Calculated properties

According to vdW-DF2, rhombohedral cobalt palladium nickel telluride (CoPdNi2Te6) [R3, No. 146] has an electronic density of states near the Fermi level (within about 0.4 eV) of 0.633 states/eV per atom. At the EV93 level, tetragonal LaAu2Ag2 intermetallic [I4/mmm, No. 139] shows an electronic density of states near the Fermi level (within about 0.2 eV) of 0.415 states/eV per atom. At the DFT-PBEsol level, a Mn-on-Cu substitution (MnCu) in cubic AgCuAl6 intermetallic [Fm-3m, No. 225] (on 1 of 4 sublattice sites) (remark: doubtful) shows a spin polarization P close to the Fermi level of -3.10 %. At the r²SCAN+SOC level, a (001)-oriented surface of orthorhombic LaRhIn2 intermetallic [Cmcm, No. 63] (4.0 Å thick) (remark: doubtful) shows an electronic density of states near the Fermi level (within about 0.2 eV) of 1.464 states/eV per atom.